B2 TiFe, neutral Fe monovacancy, 32-atom cell by DFT (PBE) -> mean outward shift of the defect site's first shell of neighbours -0.058 Å, largest shift of a host atom 0.058 Å